Simulation summary

When the gas-phase dissociative electron attachment e⁻ + TeMe(SiH3) → TeMe + SiH3⁻ is calculated with B2GP-PLYP-D3(BJ)//ωB97X-D3(BJ) (remark: not checked against measurements), the thermodynamic threshold energy at 0 K is 1.35 eV.

We ran PBE0-D3(BJ)//ωB97X-D3(BJ) on the reaction VOBr₃(g) → VBr₃(g) + O(g) (remark: not checked against measurements; the double hybrid and the other functionals disagree) and found that its 0 K bond dissociation energy is 5.26 eV.